{"compound": "BaCaOSb2Sr2 (1 0 0)", "space_group": "I4mm", "system": "9.9 Å film", "method": "DFT-HSE06", "calculated bandgap energy [eV]": 0.8}